Crystal	Space group	Functional	Volume [A^3/atom]
In4Ga4S3Se5	Pm	PET-OMAD-S+D3(BJ) (machine-learned potential)	24.2